rev-vdW-DF2 run on the reaction MoO2F2* → MoOF2* + O* on Mo(110) precovered with 23.2 B per nm², 1.12 nm² cell finished: d(Mo–O) at the transition state for the bond being cleaved = 2.78 Å, magnitude of the imaginary frequency at the transition state in the rigid-slab approximation = 56 cm^-1, q_ads(TS), net Bader charge = -0.92 e